At the r2SCAN+rVV10 level, the tetragonal (P42/nmc) phase of Hf₀.₅Zr₀.₅O₂ doped with Sc on 6.25% of cation sites, with 1.56% of the O sites vacant for charge compensation (coherent with the (001) plane of the polar phase at -1% biaxial strain, in its own most stable orientation, one SQS supercell (Hf₁₅Zr₁₅Sc₂O₆₃)) shows an effective coordination number of Sc of 6.4, a mean bond length of Sc of 2.149 Å, an effective coordination number of Hf of 6.6, a mean bond length of Hf of 2.130 Å, an effective coordination number of Zr of 6.8 and a mean bond length of Zr of 2.154 Å.

According to r2SCAN+rVV10, the antipolar Pbca phase of ZrO₂ with Sc substituted on 6.25% of the cation sites and 1.56% of the O sites vacant for charge compensation (coherent with the (111) plane of the polar phase at -1% biaxial strain, in its own most stable orientation, one SQS supercell (Zr₃₀Sc₂O₆₃)) has an effective coordination number of Sc of 6.3, a mean bond length of Sc of 2.135 Å, an effective coordination number of Zr of 6.8, a mean bond length of Zr of 2.140 Å, an effective coordination number of O of 3.4 and a mean bond length of O of 2.138 Å.